GGA-PBE gives titanium mononitride (TiN) an electronic density of states near the Fermi level (within about 0.2 eV) of 0.405 states/eV per atom and a mean Fermi velocity ⟨v_F⟩ of 7.293 10⁵ m/s.
GGA-PBEsol gives cubic Sn3Y (uniaxially strained by -3.6% along [111], zero transverse strain) (remark: doubtful) an electronic density of states near the Fermi level (within about 0.2 eV) of 0.470 states/eV per atom.